DFT results

r2SCAN gives the (110) surface plane of tetragonal tin lead sulfide (SnPbS₂) [P4/mmm] (5.8 Å film) (remark: doubtful: it includes the strain energy of another functional's geometry) a surface energy of 0.07 J/m². PBEsol predicts that theta-NTa (11-20) [P-6m2] (7.3 Å film) has a surface energy of 3.47 J/m². BLYP predicts that tetragonal BFe₂ (101) (8.0 Å film) (remark: doubtful: it includes the strain energy of another functional's geometry) has a surface energy of 1.83 J/m². PET-OMat-S (machine-learned potential) predicts that the (11-20) surface plane of rhombohedral hafnium zirconium nitride (Hf₃ZrN₄) [R-3m] (4.8 Å film) has a surface energy of 2.42 J/m². PBE gives tetragonal O₄SiSn (110) [I4₁/amd] (4.6 Å film) a surface energy of 0.93 J/m². SevenNet-l3i5 (machine-learned potential) gives monoclinic BiSSeTl (100) [C2/m] (15.1 Å film) a surface energy of 0.12 J/m². MACE-MPA-0 (machine-learned potential) predicts that cubic AsGa (110) (18.3 Å film) has a surface energy of 0.57 J/m². As measured, it has a surface energy of 0.87 J/m² ((110) face, fracture energy, fracture experiments). r2SCAN predicts that the (100) surface plane of monoclinic ruthenium nickel germanide (RuNiGe₂) [P2₁] (14.3 Å film) (remark: doubtful: it includes the strain energy of another functional's geometry) has a surface energy of 1.57 J/m². WC gives gamma-N₅P₃ (100) [Imm2] (6.5 Å film) (remark: doubtful: it includes the strain energy of another functional's geometry) a surface energy of 3.61 J/m². PBEsol predicts that rock salt PbS (001) [Fm-3m] (17.5 Å film) (remark: doubtful: it includes the strain energy of another functional's geometry) has a surface energy of 0.23 J/m². PBE predicts that monoclinic Ga₂O₃ (100) (12.1 Å film) has a surface energy of 0.47 J/m². PBEsol predicts that monoclinic Ge₃SSeTe (010) [Cm] (7.9 Å film) has a surface energy of 0.30 J/m². r2SCAN predicts that orthorhombic In-Sn compound InSn (010) [Cmme] (9.3 Å film) has a surface energy of 0.40 J/m². PET-OMAD-S (machine-learned potential) predicts that the (010) surface plane of monoclinic scandium indium aluminum nitride (Sc₂In₃AlN₆) [C2/m] (9.6 Å film) has a surface energy of 1.84 J/m². PET-MAD-S 1.6 (machine-learned potential) predicts that the (11-20) surface of AgCuAl3 [P3m1] (4.3 Å film) has a surface energy of 0.98 J/m². PBE predicts that tetragonal Li-Ag compound LiAg (001) [I4₁/amd] (4.5 Å film) has a surface energy of 0.71 J/m². PBE gives face-centered cubic Ir (001) (3.8 Å film) (remark: doubtful: it includes the strain energy of another functional's geometry) a surface energy of 2.84 J/m². PBEsol predicts that the (11-20) surface plane of rhombohedral indium gallium oxide (InGaO₃) [R3c] (5.3 Å film) has a surface energy of 1.23 J/m². SevenNet-0 (machine-learned potential) gives the (11-20) surface plane of rhombohedral hafnium platinum nickel germanide (Hf₂PtNiGe₂) [R3m] (4.2 Å film) a surface energy of 1.57 J/m². PBEsol predicts that the (010) surface plane of monoclinic gallium aluminum selenide (GaAlSe₃) [Cm] (3.8 Å film) has a surface energy of 0.34 J/m². PET-MAD-S 1.6 (machine-learned potential) predicts that monoclinic Cs-K compound CsK₄ (010) [C2/m] (11.0 Å film) has a surface energy of 0.10 J/m². PBE gives hexagonal close-packed Zn (10-11) (8.3 Å film) a surface energy of 0.68 J/m². Experiment gives Zn (P63/mmc) a mean surface energy of 0.83 J/m² (at melting point). PBE predicts that the (010) surface of M-type LuTaO4 [C2/c] (5.4 Å film) has a surface energy of 1.29 J/m². EAM (force field) gives the (110) surface of CuAl3 [P4/mmm] (9.8 Å film) a surface energy of 1.13 J/m². optB88-vdW gives the (010) surface plane of orthorhombic yttrium scandium indium nitride (YSc₃InN₅) [Imm2] (9.2 Å film) (remark: doubtful: it includes the strain energy of another functional's geometry) a surface energy of 1.22 J/m². PBEsol predicts that hcp Hf (10-10) (8.2 Å film) has a surface energy of 2.03 J/m². SevenNet-0 (machine-learned potential) gives the (010) surface of Ga5AlAs6 [Cm] (18.3 Å film) a surface energy of 0.54 J/m². PW91 gives the (010) surface plane of monoclinic iridium nickel germanide (IrNiGe₂) [P2₁/m] (3.6 Å film) a surface energy of 1.23 J/m². PBEsol predicts that orthorhombic As₂In₃P (110) [C222₁] (17.1 Å film) has a surface energy of 0.80 J/m². RPBE predicts that the (001) surface plane of monoclinic cadmium antimonide (CdSb₄) [P2₁/c] (9.1 Å film) (remark: doubtful: it includes the strain energy of another functional's geometry) has a surface energy of 0.24 J/m². r2SCAN gives L12 Al₃Ce (111) (5.0 Å film) a surface energy of 1.24 J/m². LDA predicts that fluorite-type CoSi₂ (111) [Fm-3m] (9.3 Å film) (remark: doubtful: it includes the strain energy of another functional's geometry) has a surface energy of 1.86 J/m².